Computed values

compound	symmetry	method	result
GeTaSe4	Pm	r2SCAN+rVV10	atomic volume 24 Å³ per atom
Mn5Ge3	P63/mcm	r²SCAN	shear modulus μ 62 GPa; Young's modulus of elasticity 155 GPa